Computed values

crystal  symmetry  case  method  remark  result
VRh  P4/mmm  Hf substituting for V, 1 in 16  AM05  -  density of states within about 0.4 eV of the Fermi level 1.060 states/eV per atom
(010) Ti₂Zr₂C₃ surface  C2/m  8.1 Å film  HSE  doubtful: it includes the strain energy of another functional's geometry  surface energy 3.2 J/m2
(001) In₅As₃Sb₂ surface  C2/m  13.1 Å film  GGA-PBEsol  -  surface energy 0.4 J/m2
Y6RuIn2  P31m  Sn substituting for In, 1 in 6  r²SCAN  -  density of states within about 0.4 eV of the Fermi level 0.986 states/eV per atom
Co₃Ti₃Ge₂Si  P6̄2m  Ru_Co defect, 11.1% Ru  GGA-PBEsol  -  density of states within about 0.4 eV of the Fermi level 0.768 states/eV per atom; spin polarisation near the Fermi level 1.67 %; largest spin moment on one atom 0.313 μB
AlIn₃Sb₄  C2  V_Al⁰ defect, 48-atom cell, from the pure elements  r²SCAN  doubtful  formation energy 2.7 eV
Mg6Ir2Rh  P-3m1  (0001) surface, 8.4 Å film  r²SCAN  -  surface energy 1.2 J/m2
AlAgS₂  P3m1  As_Ag defect, 1 in 9  r²SCAN+rVV10  doubtful: it includes the strain energy of another functional's geometry  substitution energy 1.7 eV
NiRh₄  I4/m  Ni_Rh⁰ defect, 30-atom cell  r²SCAN+rVV10  -  density of states within about 0.4 eV of the Fermi level 1.508 states/eV per atom
HfZrPd4In2  P-6m2  -  r²SCAN+D3(BJ)+SOC  doubtful: it includes the strain energy of another functional's geometry  formation energy -0.7 eV/atom
Pt₄Nb₃HfGe₄  Pm  -  r²SCAN  -  density 13.08 g/cm³; mean distance to the nearest neighbour 2.544 Å; lattice constant a 6.511 Å; lattice constant b 3.944 Å; lattice constant c 7.556 Å; β of the conventional cell 90.24 °
ZnCuAuRh  F4̄3m  V_Rh⁰ defect, 32-atom cell  TASK  -  density of states within about 0.4 eV of the Fermi level 0.297 states/eV per atom
In₃Sc₄Mg  Pmma  V_In⁰ defect (site 3 of 3), 32-atom cell, from the pure elements  r²SCAN  -  formation energy 2.2 eV
(110) IrCrVSi surface  F4̄3m  4.1 Å film  PET-OMat-S (machine-learned potential)  -  surface energy 2.0 J/m2
WMo₂BaSe₃  P2₁/m  -  GGA-PBEsol  -  volume 22 Å³/atom
IrRb₄O₄  I4/m  -  HSE  not the ground state  theoretical widest gap near the Fermi level 2.238 eV; theoretical gap between filled and empty levels 2.238 eV; largest spin moment on one atom 1.446 μB
(100) Ba₄AsBr₅ surface  Immm  4.9 Å film  DFT-LDA  -  ionization potential 3.8 eV
BaCu2Sb2  P4/nmm  (100) surface, 9.3 Å film  r²SCAN  -  work function 3.9 eV
AlGa₅P₄As₂  Pm  Si_P defect (site 1 of 4), 1 in 8  r²SCAN+D3(BJ)  -  substitution energy 2.0 eV
K₄Rb₈AsP₃  Imm2  -  HSE  -  formation energy -0.2 eV/atom
Sn₃InAu₁₀Co₂  Cm  -  HISS  -  density of states within about 0.4 eV of the Fermi level 0.239 states/eV per atom; spin polarisation near the Fermi level -4.40 %; largest spin moment on one atom 1.963 μB
HfRuGa  P-62m  (10-10) surface, 18.2 Å film  AM05  doubtful: it includes the strain energy of another functional's geometry  surface energy 2.6 J/m2
VMnRuCo  F-43m  -  r²SCAN+rVV10  -  volume 13 Å³/atom
CdVI₄  C2/m  -  DFT-LDA  doubtful: it includes the strain energy of another functional's geometry  formation energy -0.9 eV/atom